DFT results

Si5C (space group P3m1), on the lattice of Ge5C by r²SCAN+rVV10 → density of states within about 0.2 eV of the Fermi energy 0.050 states/eV per atom
ordered Ba$_{0.5}$Ca$_{1.5}$Zn (space group No. 99) by DFT-PBEsol (remark: doubtful) → density of states within about 0.2 eV of the Fermi energy 0.852 states/eV per atom
PdPtH$_6$ (space group No. 148) by SG4 → density of states within about 0.2 eV of the Fermi energy 0.137 states/eV per atom
YAu$_2$Al (space group No. 225), constrained to the YAu$_2$In lattice by mBEEF → density of states within about 0.2 eV of the Fermi energy 0.422 states/eV per atom, mean carrier speed at the Fermi energy 8.372 10⁵ m/s
CaLiYIn (space group F-43m), on the lattice of CaLiScIn by hybrid DFT (HSE06) → density of states within about 0.2 eV of the Fermi energy 0.487 states/eV per atom, mean carrier speed at the Fermi energy 4.532 10⁵ m/s
Sr$_2$PtZn (space group No. 160) by DFT (r2SCAN) → density of states within about 0.2 eV of the Fermi energy 0.566 states/eV per atom, mean carrier speed at the Fermi energy 5.182 10⁵ m/s, direction-averaged Drude plasma frequency 3.824 eV, unscreened plasma energy in the basal plane 3.909 eV, c-axis Drude plasma frequency 3.647 eV, mean ρ$_0$ × λ over crystal directions 20.66 10⁻¹⁶ Ω m²
Hf$_4$BN (space group No. 65) by rev-vdW-DF2 → density of states within about 0.2 eV of the Fermi energy 0.584 states/eV per atom
MoS$_2$ (space group No. 136) by WC → density of states within about 0.2 eV of the Fermi energy 0.577 states/eV per atom